Computed values

Al$_2$Ga$_2$NPAs$_2$ (space group C2, monoclinic) by DFT-HSE06 => mean atomic volume 19 Å3/atom
SiGe7N16 (space group R-3) by MS1 (remark: doubtful: it includes the strain energy of another functional's geometry) => ΔE$_{mix}$ vs. Pa$\bar{3}$ SiN$_2$ and Pa$\bar{3}$ GeN$_2$ 6.798 meV per atom